Simulation summary

4H-silicon carbide, tungsten substituting for silicon, 4H, Si(k) site, q = +2, defect concentration 1×10²⁰ cm⁻³, free-carrier scattering neglected, directionally averaged by HSE06 (partly with r2SCAN force constants) + T-matrix and Boltzmann transport (remark: the same calculation in r2SCAN missed its lab check on dopants that give free carriers; the defect's scattering is probably a little low; from a small supercell, whose images affect the defect strongly) => LTC at 300 K with the defect modelled solely by changes in interatomic force constants 314 W m-1 K-1